Computed values

Compound & Space group & Functional & Remark & Result \\
\hline
monoclinic Sb₆S₂Te₇ & C2/m & PBEsol & doubtful: the gap is so narrow that the bands may be inverted & directional harmonic mean hole mass ⟨1/mh*⟩⁻¹ 0.569 m_0 \\
tetragonal Cs₃TcO₄ & I-42m & PBEsol & doubtful & directional harmonic mean hole mass ⟨1/mh*⟩⁻¹ 3.579 m_0 \\
RaPtBr2Cl4 & C2 & r²SCAN & - & directional harmonic mean hole mass ⟨1/mh*⟩⁻¹ 1.763 m_0; enthalpy of mixing ΔH_mix from the R-3m end members RaPtCl₆ and RaPtBr₆ 8.574 meV atom⁻¹ \\
monoclinic MgBeCd₄Zn₂Te₈ & Cm & HSE06 & - & directional harmonic mean hole mass ⟨1/mh*⟩⁻¹ 0.310 m_0; enthalpy of mixing ΔH_mix from the P3m1 end members MgCd₂ZnTe₄ and BeCd₂ZnTe₄ -4.087 meV atom⁻¹ \\